DFT results

La₂Ir₂Cu (space group C2/c) by r²SCAN → CIE L* 77, colour parameter a* 0.00, color parameter b* 1, chroma C* 1
Ta₂Rh₅Al (space group Pbam) by r²SCAN → CIE L* 79, colour parameter a* 0.00, color parameter b* -1, chroma C* 1
Ag₅Au₂Bi (space group Immm) by r²SCAN → CIE L* 89, colour parameter a* -1, color parameter b* 4, chroma C* 4
MgFePt₂ (space group P4/mmm) by r²SCAN → CIE L* 84, colour parameter a* -2, color parameter b* 2, chroma C* 2
Ta₂Nb₆Mo (space group P1̄) by r²SCAN → CIE L* 79, colour parameter a* 1, color parameter b* 0.00, chroma C* 1
Ca6In5 (space group Immm) by r²SCAN → CIE L* 76, colour parameter a* 3, color parameter b* -3, chroma C* 4
La₂PdPt₄Al₃ (space group P4̄m2) by r²SCAN → CIE L* 76, colour parameter a* 7, color parameter b* 1, chroma C* 8
CuAgIn₂ (space group Amm2) by r²SCAN → CIE L* 90, colour parameter a* 0.00, color parameter b* -1, chroma C* 1